* overlayer of CH species on the NiSi(010) slab terminated by both Ni and Si atoms (bulk axes b < a < c), 1.16 nm² of surface per periodic cell: optB88-vdW//rev-vdW-DF2 (remark: not checked against measurements) average formation energy per adsorbate at a coverage of 0.9 nm⁻², relative to gas-phase CH4 and H2 0.87 eV, average formation energy per adsorbate at a coverage of 3.5 nm⁻², relative to gas-phase CH4 and H2 0.90 eV, average formation energy per adsorbate at a coverage of 5.2 nm⁻², relative to gas-phase CH4 and H2 1.06 eV, average formation energy per adsorbate at a coverage of 6.9 nm⁻², relative to gas-phase CH4 and H2 1.19 eV